Computed values

Within PET-OMAD-S (machine-learned potential), Zr4AsN3 (Pm-3m, cubic) (remark: doubtful: the cell and its end members may not have kept one structure) is found to have an excess enthalpy over a mechanical mixture of Fm-3m ZrN and Fm-3m ZrAs of 468.9 meV per atom.
Zr2AsN (P4/mmm, tetragonal) was studied in r2SCAN+D3(BJ)-ATM (remark: doubtful: the cell and its end members may not have kept one structure), where its excess enthalpy over a mechanical mixture of Fm-3m ZrN and Fm-3m ZrAs equals 583.4 meV per atom.